Within HSE06+D3, AgSi₂As₃ [Imm2] is found to have a formation energy of 0.01 eV/atom.
MoB₂S₄ [R3̄m] was studied in r2SCAN+rVV10, where its formation energy equals -0.69 eV/atom.
Within r²SCAN, Al₅SrSi [P4/mmm] is found to have a formation energy of 0.10 eV/atom.
Within r²SCAN, Sr₆TeO₆F₆ [R3̄] is found to have a formation energy of -3.31 eV/atom.
WTe₃O₉ [R3̄] was studied in r2SCAN+rVV10, where its formation energy equals -1.50 eV/atom.
Al₃BS₆ [Pmn2₁] was studied in r²SCAN, where its formation energy equals -0.98 eV/atom.
LaMoO3 [Pnma] was studied in HSE06, where its formation energy equals -2.67 eV/atom.
Within r²SCAN, Na₃B₄C₄ [P6̄m2] is found to have a formation energy of -0.07 eV/atom.